Calculated properties

crystal, space group, system, functional, remark, result
Lu2Ti2O7, C2/m, "(001) surface, ending in half a plane of O over Ti", DFT (r2SCAN), -, surface energy 1.48 J/m²
ordered Hf0.5Zr0.5O2, Pc, "Al(Zr)–La(Hf), ordered arrangement of the alloy atoms", PBE0, the host may rearrange around Al_Zr–La_Hf(+2); the host may rearrange around Al_Zr–La_Hf(+1), transition level above valence band (+2/+1) 0.82 eV
UHTeBr, R3m, -, r²SCAN+rVV10, -, volume 24.2 Å³ per atom
24R-SiC, -, "C(i), in the growth limit that most favours this defect", r²SCAN with HSE06 band edges, -, formation energy with Fermi level at valence band top (charge +2) 3.89 eV; formation energy with Fermi level at valence band top (charge +1) 4.88 eV; formation energy with Fermi level at valence band top (charge -1) 9.62 eV; formation energy with Fermi level at valence band top (charge -2) 12.78 eV